DFT results

[DFT (r2SCAN)] Si (P63/mmc), hexagonal-diamond structure, in tension along [10-10], other stresses relaxed: d(Si–Si) (most elongated Si–Si bond, tensile strain ε = 12.5%) = 2.542 Å, d(Si–Si) (most elongated Si–Si bond, tensile strain ε = 15%) = 2.589 Å, d(Si–Si) (most elongated Si–Si bond, tensile strain ε = 17.5%) = 2.641 Å, d(Si–Si) (most elongated Si–Si bond, tensile strain ε = 20%) = 2.689 Å, d(Si–Si) (most elongated Si–Si bond, tensile strain ε = 22.5%) = 2.729 Å, d(Si–Si) (most elongated Si–Si bond, tensile strain ε = 25%) = 2.777 Å
[DFT (r2SCAN)] TiSi2 (P6222), C40-type, sheared along [01-10] on the (0001) plane, remaining stresses relaxed to zero: bond length d of the most stretched Si–Si pair at a shear strain of 17.5% = 2.682 Å, bond length d of the most stretched Si–Si pair at a shear strain of 21% = 2.754 Å, bond length d of the most stretched Si–Si pair at a shear strain of 23.5% = 2.821 Å, bond length d of the most stretched Si–Si pair at a shear strain of 24.5% = 2.855 Å, bond length d of the most stretched Si–Si pair at a shear strain of 25.4% = 2.890 Å, bond length d of the most stretched Si–Si pair at a shear strain of 26.2% = 2.931 Å